r2SCAN gives monoclinic ZnAuCa$_2$ (P2$_1$/m) an elastic modulus c$_{44}$ of 22.7 GPa, an elastic modulus c$_{55}$ of 14.3 GPa, an elastic modulus c$_{66}$ of 20.2 GPa, an elastic modulus c$_{15}$ of 1.2 GPa, an elastic modulus c$_{25}$ of -0.4 GPa and an elastic modulus c$_{35}$ of 4.1 GPa. r2SCAN predicts that YMgZn4 (P6/mmm) has an abs. cross section per particle volume (small sphere in water, 400–700 nm) of 18 μm²/μm³ and an abs. cross section per particle volume (small sphere in water, 700–1350 nm) of 4.2 μm²/μm³. r2SCAN gives tetragonal AlPt$_5$Zr (P4/mmm) an average Bader volume of Zr of 11.4 Å³, an average Bader volume of Pt of 19.6 Å³ and an average Bader volume of Al of 4.4 Å³. r2SCAN predicts that tetragonal BeRu$_2$V (P4/mmm) has an abs(C$_Q$) for Ru of 57.5 MHz, a Ru NQR frequency ν$_{NQR}$ (highest line) of 17.2 MHz and a Be-site V$_{zz}$ of -0.03 ×10²¹ V/m².